Calculated properties

| Formula | Space group | experimental value | Theory | Computed energy gap [eV] |
|---|---|---|---|---|
| Sb3AsO6 | P1 | - | rev-vdW-DF2 | 3.17 |
| K4Ge2SiTe6 | P1, #1 | - | r²SCAN | 1.63 |
| Cs2TiAs2 | Ibam, #72 | - | HSE | 0.85 |
| KGaAs | P4/nmm, #129 | - | r²SCAN | 0.00 |
| GeSeF2 | I-4m2, #119 | - | HSE | 0.48 |
| orthorhombic GeS | Pnma, #62 | band gap = 1.6 eV | HSE | 1.71 |
| Ga2Te3 | Imm2, #44 | Ga2Te3 (F-43m): band gap = 1.3 eV | HSE | 0.94 |
| NH4In2I3 | P3m1, #156 | - | HSE06 with spin-orbit coupling | 2.26 |
| K4Au2O | I4/mmm, #139 | - | r²SCAN | 0.87 |
| KNa(BH4)2 | P-4m2, #115 | - | HSE | 7.47 |
| KLi2ThP2 | P-3m1, #164 | - | r²SCAN+rVV10 | 0.00 |
| Na2LiAuTe2 | Ibam, #72 | - | G0W0 with spin-orbit coupling | 3.26 |